Calculated properties

| Formula | System | Theory | Remark | Result |
|---|---|---|---|---|
| Si(100) (2×1) reconstructed surface with every dimer atom capped by one H | bis(tert-butylimido)bis(dimethylamido)molybdenum adsorbed, surface cell area 2.36 nm² | r2SCAN+rVV10 | - | minimum H(molecule)–Si(surface) distance 3.19 angstrom |
| a-SiO2 slab with 4.1 surface OH per nm² | dicarbonyl(cyclopentadienyl)cobalt adsorbed on a full inhibitor layer of bis(dimethylamino)dimethylsilane (bound by SiMe2(NMe2)2 + H* → SiC4H12N* + C2H7N; 2.1 per nm²), surface cell area 1.45 nm² | r2SCAN+rVV10 | one patch of a glass that a learned potential made; the slab has a lower form | minimum H(molecule)–Si(surface) distance 3.04 angstrom; z(Co, precursor) − z(top heavy atom, undisturbed layer) 1.1 angstrom; net Bader charge on the adsorbed molecule 0.00 e |
| β-Si3N4(0001) with a mixed termination of Si-H at 6.0 nm⁻² and NH at 6.0 nm⁻² | (cyclopentadienyl)tris(dimethylamido)hafnium adsorbed, surface cell area 1.50 nm² | r2SCAN+rVV10 | - | minimum H(molecule)–Si(surface) distance 2.87 angstrom; net Bader charge on the adsorbed molecule 0.00 e |